Calculated properties

- Ta3Mo2B6 (space group #65): r²SCAN free-carrier plasma frequency 5.19 eV, rms band velocity at the Fermi level 5.41 ×10⁵ m/s, bulk resistivity × electron mean free path 11.0 ×10⁻¹⁶ Ω m², minimum unscreened plasma frequency 4.29 eV, plasma frequency along the direction where it is highest 5.76 eV, ρ0λ along the best axis 9.48 ×10⁻¹⁶ Ω m²
- Mn5Al (space group #12): r²SCAN free-carrier plasma frequency 2.48 eV, rms band velocity at the Fermi level 2.59 ×10⁵ m/s, bulk resistivity × electron mean free path 22.1 ×10⁻¹⁶ Ω m², minimum unscreened plasma frequency 2.13 eV, plasma frequency along the direction where it is highest 2.75 eV, ρ0λ along the best axis 18.5 ×10⁻¹⁶ Ω m²
- Pt2ZrIn (space group Pmmn): r²SCAN free-carrier plasma frequency 4.07 eV, rms band velocity at the Fermi level 4.51 ×10⁵ m/s, bulk resistivity × electron mean free path 14.4 ×10⁻¹⁶ Ω m², minimum unscreened plasma frequency 3.22 eV, plasma frequency along the direction where it is highest 4.59 eV, ρ0λ along the best axis 12.1 ×10⁻¹⁶ Ω m²
- NiRu2IrAl4 (space group R-3m): r²SCAN free-carrier plasma frequency 4.96 eV, rms band velocity at the Fermi level 8.51 ×10⁵ m/s, bulk resistivity × electron mean free path 17.5 ×10⁻¹⁶ Ω m², minimum unscreened plasma frequency 4.61 eV, plasma frequency along the direction where it is highest 5.13 eV, ρ0λ along the best axis 16.4 ×10⁻¹⁶ Ω m²
- Ni2PuO6 (space group #58): r²SCAN+U free-carrier plasma frequency 1.55 eV, rms band velocity at the Fermi level 1.88 ×10⁵ m/s, bulk resistivity × electron mean free path 41.4 ×10⁻¹⁶ Ω m², minimum unscreened plasma frequency 0.70 eV, plasma frequency along the direction where it is highest 1.98 eV, ρ0λ along the best axis 27.7 ×10⁻¹⁶ Ω m²
- Mg2Zr2Pd3 (space group R3m): r²SCAN free-carrier plasma frequency 2.15 eV, rms band velocity at the Fermi level 2.91 ×10⁵ m/s, bulk resistivity × electron mean free path 33.5 ×10⁻¹⁶ Ω m², minimum unscreened plasma frequency 2.09 eV, plasma frequency along the direction where it is highest 2.27 eV, ρ0λ along the best axis 31.4 ×10⁻¹⁶ Ω m²
- NiPdPtCu (space group I-4m2): r²SCAN free-carrier plasma frequency 5.46 eV, rms band velocity at the Fermi level 4.60 ×10⁵ m/s, bulk resistivity × electron mean free path 10.2 ×10⁻¹⁶ Ω m², minimum unscreened plasma frequency 5.11 eV, plasma frequency along the direction where it is highest 5.62 eV, ρ0λ along the best axis 9.32 ×10⁻¹⁶ Ω m²
- Ni7(PO4)6 (space group #2): r²SCAN+U free-carrier plasma frequency 0.94 eV, rms band velocity at the Fermi level 1.18 ×10⁵ m/s, bulk resistivity × electron mean free path 71.3 ×10⁻¹⁶ Ω m², minimum unscreened plasma frequency 0.58 eV, plasma frequency along the direction where it is highest 1.30 eV, ρ0λ along the best axis 40.5 ×10⁻¹⁶ Ω m²
- Ni5P4 (space group #186): r²SCAN free-carrier plasma frequency 2.47 eV, rms band velocity at the Fermi level 3.14 ×10⁵ m/s, bulk resistivity × electron mean free path 26.5 ×10⁻¹⁶ Ω m², minimum unscreened plasma frequency 2.22 eV, plasma frequency along the direction where it is highest 2.90 eV, ρ0λ along the best axis 19.8 ×10⁻¹⁶ Ω m²
- YbHfRh2 (space group #123): r²SCAN free-carrier plasma frequency 3.77 eV, rms band velocity at the Fermi level 2.56 ×10⁵ m/s, bulk resistivity × electron mean free path 14.9 ×10⁻¹⁶ Ω m², minimum unscreened plasma frequency 3.52 eV, plasma frequency along the direction where it is highest 4.24 eV, ρ0λ along the best axis 12.7 ×10⁻¹⁶ Ω m²
- YCo2GeP (space group I4mm): r²SCAN free-carrier plasma frequency 4.51 eV, rms band velocity at the Fermi level 5.20 ×10⁵ m/s, bulk resistivity × electron mean free path 13.0 ×10⁻¹⁶ Ω m², minimum unscreened plasma frequency 3.88 eV, plasma frequency along the direction where it is highest 5.57 eV, ρ0λ along the best axis 9.09 ×10⁻¹⁶ Ω m²
- YTa2Co9 (space group #166): r²SCAN free-carrier plasma frequency 2.52 eV, rms band velocity at the Fermi level 1.72 ×10⁵ m/s, bulk resistivity × electron mean free path 15.9 ×10⁻¹⁶ Ω m², minimum unscreened plasma frequency 2.41 eV, plasma frequency along the direction where it is highest 2.58 eV, ρ0λ along the best axis 14.9 ×10⁻¹⁶ Ω m²
- LaY4Te6 (space group Cmcm): r²SCAN+rVV10 free-carrier plasma frequency 2.76 eV, rms band velocity at the Fermi level 4.89 ×10⁵ m/s, bulk resistivity × electron mean free path 33.6 ×10⁻¹⁶ Ω m², minimum unscreened plasma frequency 1.13 eV, plasma frequency along the direction where it is highest 3.41 eV, ρ0λ along the best axis 23.2 ×10⁻¹⁶ Ω m²
- Ba2FeCmO6 (space group #225): r²SCAN+U free-carrier plasma frequency 2.23 eV, rms band velocity at the Fermi level 3.76 ×10⁵ m/s, bulk resistivity × electron mean free path 41.3 ×10⁻¹⁶ Ω m², spin polarisation of the current 100 %
- Sc4Ti2N3S3 (space group #15): r²SCAN free-carrier plasma frequency 2.59 eV, rms band velocity at the Fermi level 3.54 ×10⁵ m/s, bulk resistivity × electron mean free path 26.7 ×10⁻¹⁶ Ω m², minimum unscreened plasma frequency 1.08 eV, plasma frequency along the direction where it is highest 3.14 eV, ρ0λ along the best axis 18.6 ×10⁻¹⁶ Ω m²
- CrMnRu4Ga2 (space group #123): r²SCAN free-carrier plasma frequency 2.55 eV, rms band velocity at the Fermi level 2.05 ×10⁵ m/s, bulk resistivity × electron mean free path 18.4 ×10⁻¹⁶ Ω m², minimum unscreened plasma frequency 2.42 eV, plasma frequency along the direction where it is highest 2.79 eV, ρ0λ along the best axis 16.0 ×10⁻¹⁶ Ω m²
- Sr8AgZn2 (space group #8): r²SCAN free-carrier plasma frequency 1.59 eV, rms band velocity at the Fermi level 2.27 ×10⁵ m/s, bulk resistivity × electron mean free path 48.1 ×10⁻¹⁶ Ω m², minimum unscreened plasma frequency 1.35 eV, plasma frequency along the direction where it is highest 1.74 eV, ρ0λ along the best axis 40.5 ×10⁻¹⁶ Ω m²
- CsK2Te2 (space group #11): r²SCAN+rVV10 free-carrier plasma frequency 1.86 eV, rms band velocity at the Fermi level 11.0 ×10⁵ m/s, bulk resistivity × electron mean free path 169 ×10⁻¹⁶ Ω m², minimum unscreened plasma frequency 0.22 eV, plasma frequency along the direction where it is highest 3.20 eV, ρ0λ along the best axis 58.1 ×10⁻¹⁶ Ω m²
- MgIrPd2B (space group #123): r²SCAN free-carrier plasma frequency 1.50 eV, rms band velocity at the Fermi level 3.48 ×10⁵ m/s, bulk resistivity × electron mean free path 88.3 ×10⁻¹⁶ Ω m², minimum unscreened plasma frequency 1.40 eV, plasma frequency along the direction where it is highest 1.67 eV, ρ0λ along the best axis 78.8 ×10⁻¹⁶ Ω m²
- MnRh2Al3 (space group P4/mmm): r²SCAN free-carrier plasma frequency 4.36 eV, rms band velocity at the Fermi level 6.36 ×10⁵ m/s, bulk resistivity × electron mean free path 17.4 ×10⁻¹⁶ Ω m², minimum unscreened plasma frequency 4.12 eV, plasma frequency along the direction where it is highest 4.81 eV, ρ0λ along the best axis 15.7 ×10⁻¹⁶ Ω m²
- Ta2NbFe9 (space group #166): r²SCAN free-carrier plasma frequency 2.65 eV, rms band velocity at the Fermi level 2.30 ×10⁵ m/s, bulk resistivity × electron mean free path 18.5 ×10⁻¹⁶ Ω m², minimum unscreened plasma frequency 2.11 eV, plasma frequency along the direction where it is highest 2.88 eV, ρ0λ along the best axis 16.3 ×10⁻¹⁶ Ω m²
- Ni3AsP (space group #14): r²SCAN free-carrier plasma frequency 2.64 eV, rms band velocity at the Fermi level 2.96 ×10⁵ m/s, bulk resistivity × electron mean free path 22.7 ×10⁻¹⁶ Ω m², minimum unscreened plasma frequency 2.16 eV, plasma frequency along the direction where it is highest 3.10 eV, ρ0λ along the best axis 17.2 ×10⁻¹⁶ Ω m²
- Hf6As2S (space group #12): r²SCAN free-carrier plasma frequency 2.96 eV, rms band velocity at the Fermi level 3.11 ×10⁵ m/s, bulk resistivity × electron mean free path 19.4 ×10⁻¹⁶ Ω m², minimum unscreened plasma frequency 2.77 eV, plasma frequency along the direction where it is highest 3.27 eV, ρ0λ along the best axis 16.9 ×10⁻¹⁶ Ω m²
- Ag2Au4Sn (space group #65): r²SCAN free-carrier plasma frequency 6.42 eV, rms band velocity at the Fermi level 9.56 ×10⁵ m/s, bulk resistivity × electron mean free path 12.3 ×10⁻¹⁶ Ω m², minimum unscreened plasma frequency 6.21 eV, plasma frequency along the direction where it is highest 6.56 eV, ρ0λ along the best axis 11.7 ×10⁻¹⁶ Ω m²
- KMnTe2 (space group #119): r²SCAN+rVV10 free-carrier plasma frequency 2.48 eV, rms band velocity at the Fermi level 4.57 ×10⁵ m/s, bulk resistivity × electron mean free path 38.0 ×10⁻¹⁶ Ω m², minimum unscreened plasma frequency 1.80 eV, plasma frequency along the direction where it is highest 2.76 eV, ρ0λ along the best axis 30.9 ×10⁻¹⁶ Ω m²
- ScSn (space group #62): r²SCAN free-carrier plasma frequency 3.35 eV, rms band velocity at the Fermi level 4.54 ×10⁵ m/s, bulk resistivity × electron mean free path 20.2 ×10⁻¹⁶ Ω m², minimum unscreened plasma frequency 1.90 eV, plasma frequency along the direction where it is highest 4.94 eV, ρ0λ along the best axis 9.13 ×10⁻¹⁶ Ω m²
- Y5RhS4 (space group #139): r²SCAN free-carrier plasma frequency 3.83 eV, rms band velocity at the Fermi level 5.08 ×10⁵ m/s, bulk resistivity × electron mean free path 19.0 ×10⁻¹⁶ Ω m², minimum unscreened plasma frequency 2.63 eV, plasma frequency along the direction where it is highest 4.31 eV, ρ0λ along the best axis 15.1 ×10⁻¹⁶ Ω m²
- Sc10Ge4N3 (space group #139): r²SCAN free-carrier plasma frequency 2.71 eV, rms band velocity at the Fermi level 2.82 ×10⁵ m/s, bulk resistivity × electron mean free path 20.0 ×10⁻¹⁶ Ω m², minimum unscreened plasma frequency 1.90 eV, plasma frequency along the direction where it is highest 3.03 eV, ρ0λ along the best axis 16.1 ×10⁻¹⁶ Ω m²
- Ho2InGe2 (space group #127): r²SCAN free-carrier plasma frequency 3.75 eV, rms band velocity at the Fermi level 5.33 ×10⁵ m/s, bulk resistivity × electron mean free path 19.4 ×10⁻¹⁶ Ω m², minimum unscreened plasma frequency 3.60 eV, plasma frequency along the direction where it is highest 4.02 eV, ρ0λ along the best axis 16.3 ×10⁻¹⁶ Ω m²
- Sr4ZnTi3O12 (space group Im-3m): r²SCAN free-carrier plasma frequency 2.23 eV, rms band velocity at the Fermi level 2.67 ×10⁵ m/s, bulk resistivity × electron mean free path 29.2 ×10⁻¹⁶ Ω m², spin polarisation of the current -98 %
- Cs2KNp2S7 (space group #139): r²SCAN+rVV10 free-carrier plasma frequency 1.20 eV, rms band velocity at the Fermi level 3.23 ×10⁵ m/s, bulk resistivity × electron mean free path 121 ×10⁻¹⁶ Ω m², minimum unscreened plasma frequency 0.02 eV, plasma frequency along the direction where it is highest 1.47 eV, ρ0λ along the best axis 81.0 ×10⁻¹⁶ Ω m²
- RuAl3 (space group #63): r²SCAN free-carrier plasma frequency 4.21 eV, rms band velocity at the Fermi level 5.24 ×10⁵ m/s, bulk resistivity × electron mean free path 16.8 ×10⁻¹⁶ Ω m², minimum unscreened plasma frequency 2.73 eV, plasma frequency along the direction where it is highest 5.50 eV, ρ0λ along the best axis 10.0 ×10⁻¹⁶ Ω m²